Computed values

According to vdW-DF-C09, the AgCu (001) surface (#12) (film 4.3 angstroms in thickness) (remark: doubtful: it includes the strain energy of another functional's geometry) has a γ$_{surf}$ of 1.65 J/m2.